DFT results

1. ZrTiCo2P2 [P-4m2]: PET-OMat-S+D3(BJ) (machine-learned potential) formation energy -1.05 eV per atom
2. GaVGe2 [P63mc]: r2SCAN formation energy 0.35 eV per atom
3. HfVN2 [P-6m2]: PBE formation energy -1.24 eV per atom
4. ScNbSi4 [F222]: PBE (remark: doubtful: it includes the strain energy of another functional's geometry) formation energy -0.47 eV per atom
5. In2Al5N7 [I-4m2]: PET-OMat-S (machine-learned potential) formation energy -0.97 eV per atom
6. La2ScAlO6 [P4/mmm]: r2SCAN formation energy -3.69 eV per atom
7. CaCdZn6S8 [P-42m]: MACE-MPA-0 (machine-learned potential) formation energy -0.89 eV per atom
8. Cs2Bi2Ni2O7 [P-3m1]: PBE+U formation energy -1.36 eV per atom